{"compound": "pyrophyllite dehydroxylate (Al2Si4O11)", "method": "r²SCAN+rVV10", "modulus of rigidity [GPa]": 38.0, "elastic modulus (E) [GPa]": 93.3, "Poisson ratio": 0.23, "mass density [g/cm^3]": 2.62, "bulk modulus [GPa]": 42.7, "A^U": 4.1}
{"compound": "AuSe", "space_group": "C2/c", "method": "r2SCAN meta-GGA", "average QTAIM charge of Au [e]": 0.11, "average QTAIM charge of Se [e]": -0.11}
{"compound": "V6PdAl", "space_group": "Pm-3", "method": "r2SCAN meta-GGA", "unscreened free-electron (Drude) plasma energy [eV]": 2.34, "lowest volume plasmon energy Ep [eV]": 17.21, "−ε1/ε2 at 633 nm": 0.22, "total solar absorptance of an opaque surface [%]": 35, "visible transmittance T_vis at a film thickness of 10 nm [%]": 16, "interband ε2 averaged over 800–2500 nm": 59}
{"compound": "Ca8Ga2Al", "space_group": "Immm", "method": "r2SCAN meta-GGA", "average QTAIM charge of Ca [e]": 1.16, "average QTAIM charge of Ga [e]": -3.09, "average QTAIM charge of Al [e]": -3.08}
{"compound": "Ta2NbMo5", "space_group": "I4/mmm", "method": "r2SCAN meta-GGA", "remark": "metallic, and in good metals electrons carry most of the heat", "electronic heat conductivity λe at 300 K by the Wiedemann–Franz–Lorenz law [W m-1 K-1]": 160, "B/G": 2.48, "speed of sound (longitudinal) [km/s]": 5.65, "transverse acoustic velocity [km/s]": 2.89, "average sound velocity [km/s]": 3.24, "Debye temperature [K]": 380, "minimum lattice contribution to the thermal conductivity [W m-1 K-1]": 0.99}
{"compound": "FeZr4Se8", "space_group": "C2/m", "method": "r2SCAN meta-GGA", "avg. Bader vol. (Fe) [Å³]": 12.4, "avg. Bader vol. (Zr) [Å³]": 13.6, "avg. Bader vol. (Se) [Å³]": 29.8}
{"compound": "Ca4SnSe5", "space_group": "C2/m", "method": "r²SCAN+rVV10", "B/G": 1.59, "speed of sound (longitudinal) [km/s]": 4.82, "transverse acoustic velocity [km/s]": 2.82, "average sound velocity [km/s]": 3.13, "Debye temperature [K]": 314, "minimum lattice contribution to the thermal conductivity [W m-1 K-1]": 0.66}
{"compound": "Ba3Si23", "space_group": "Pm-3n", "method": "r2SCAN meta-GGA", "modulus of rigidity [GPa]": 53.0, "elastic modulus (E) [GPa]": 132, "Poisson ratio": 0.24, "mass density [g/cm^3]": 3.25, "bulk modulus [GPa]": 84.3, "A^U": 0.00}
{"compound": "BaZnGa2Si", "space_group": "Imm2", "method": "r2SCAN meta-GGA", "ε2^inter(3 eV)": 19, "ε2^inter(5 eV)": 6.6}
{"compound": "Li3MnV2S6", "space_group": "C2/m", "method": "r2SCAN meta-GGA", "E_f [eV/atom]": -1.29}
{"compound": "monoclinic Cu2SiS3", "space_group": "Cc", "method": "r²SCAN shifted to the HSE06 gap", "refractive index at 589 nm at 17° to the c axis": 2.93, "n (E ∥ b, λ = 589 nm)": 3.07, "n(589 nm) at 47° from the a axis": 3.10}
{"compound": "Ba5ScTi4O15", "space_group": "Cm", "method": "r2SCAN meta-GGA", "volume dependence of the magnetic moment, ∂ln m/∂ln V": 0.20, "bulk modulus [GPa]": 114}
{"compound": "TiMo2Al", "space_group": "F-43m", "method": "r2SCAN meta-GGA", "bulk modulus B0 [GPa]": 193}
{"compound": "LiBe4P3", "space_group": "R-3m", "method": "r2SCAN meta-GGA", "energy offset between the first and second valence bands [eV]": 0.00}
{"compound": "La2PdAu3Zn4", "space_group": "P-4m2", "method": "r2SCAN meta-GGA", "ε2^inter(0.5 eV)": 96, "ε2^inter(0.75 eV)": 66, "ε2^inter(1 eV)": 43, "ε2^inter(1.25 eV)": 27, "ε2^inter(1.5 eV)": 17, "ε2^inter(2 eV)": 11}
{"compound": "CsRbNpBr6", "space_group": "P-31c", "method": "r²SCAN+U", "width of the fully spin-polarized energy window below the VBM [eV]": 0.19, "opposite-spin CBM relative to the overall CBM [eV]": 0.79}
{"compound": "UCoGa", "space_group": "P-62m", "method": "r2SCAN meta-GGA", "unscreened free-electron (Drude) plasma energy [eV]": 2.56, "lowest principal unscreened plasma frequency [eV]": 2.16, "lowest volume plasmon energy Ep [eV]": 15.89, "total solar absorptance of an opaque surface [%]": 41, "visible transmittance T_vis at a film thickness of 10 nm [%]": 17, "width of the photon-energy range with hyperbolic dispersion [eV]": 0.00}
{"compound": "NiZnSb2", "space_group": "P-3m1", "method": "r2SCAN meta-GGA", "g(EF) [per eV per atom]": 0.38}
{"compound": "Cs3Bi(AsO4)2", "space_group": "P-3m1", "method": "r2SCAN meta-GGA", "cesium 5p occupation number per atom": 5.9, "VBM-referenced center of mass of the occupied Cs 5p partial DOS [eV]": -6.70, "bismuth 6s occupation number per atom": 1.8, "VBM-referenced center of mass of the occupied Bi 6s partial DOS [eV]": -7.74, "bismuth 6p occupation number per atom": 1.2, "VBM-referenced center of mass of the occupied Bi 6p partial DOS [eV]": -4.70}
{"compound": "CrMnNi4Sn2", "space_group": "R-3m", "system": "Mössbauer signal from 119Sn nuclei", "method": "r2SCAN meta-GGA", "Sn isomer shift relative to CaSnO3 or SnO2 [mm/s]": 1.25, "electric quadrupole splitting at the tin nucleus [mm/s]": -0.01, "zz component of the Sn electric-field-gradient tensor in its principal axis system [×10²¹ V/m²]": 0.146, "tin electric field gradient (EFG) asymmetry parameter": 0.00}
{"compound": "Cu2Ga2TeSe3", "space_group": "C2", "method": "r2SCAN meta-GGA", "E_f [eV/atom]": -0.50}
{"compound": "FeCoGa2", "space_group": "P4/mmm", "method": "r2SCAN meta-GGA", "zz component of the Ga electric-field-gradient tensor in its principal axis system [×10²¹ V/m²]": 1.00, "gallium electric field gradient (EFG) asymmetry parameter": 0.88, "magnitude of the Ga quadrupole coupling constant [MHz]": 4.15, "Ga NQR frequency ν_NQR (highest line) [MHz]": 2.33}
{"compound": "Nb2Mn21C6", "space_group": "Fm-3m", "method": "r2SCAN meta-GGA", "g(EF) [per eV per atom]": 0.59}
{"compound": "KLaCdCl6", "space_group": "P-31c", "method": "r²SCAN+rVV10", "electron effective mass in the ab plane [m_e]": 1.6, "effective electron mass in the c direction [m_e]": 7.4}